We ran HSE06 (partly with r2SCAN force constants) + T-matrix and Boltzmann transport on substitutional palladium on the carbon site in 4H-silicon carbide (4H polytype, hexagonal C site, neutral charge state, orientationally averaged) (remark: the same calculation in r2SCAN missed its lab check; from a small supercell, whose images affect the defect strongly) and found that its defect density threshold for 10% suppression of κph at T = 300 K is 1.1e+18 cm⁻³ and its defect density threshold for 50% suppression of κph at T = 300 K is 2.7e+19 cm⁻³. We ran HSE06 (partly with r2SCAN force constants) + T-matrix and Boltzmann transport on substitutional iridium on the indium site in rhombohedral indium gallium zinc oxide (ZnInGaO₄) in R3m (ordered structural model, uncharged defect, orientation-averaged) (remark: the same calculation in r2SCAN missed its lab check; the real, disordered material conducts heat much less well) and found that its defect density threshold for 10% suppression of κph at T = 300 K is 2.3e+20 cm⁻³. We ran r2SCAN + T-matrix and Boltzmann transport on substitutional rhodium on the gallium site in beta-gallium oxide (octahedral Ga position, charge q = 0, isotropic average) (remark: this method missed its lab check) and found that its defect density threshold for 10% suppression of κph at T = 300 K is 3.3e+20 cm⁻³. We ran r2SCAN + T-matrix and Boltzmann transport on N on Te's site in ZnTe in F-43m (charge -1, no free-carrier scattering) (remark: this method missed its lab check on dopants that give free carriers; the defect's scattering is probably a little low) and found that its defect density threshold for 10% suppression of κph at T = 300 K is 1.9e+19 cm⁻³ and its defect density threshold for 50% suppression of κph at T = 300 K is 2.7e+20 cm⁻³.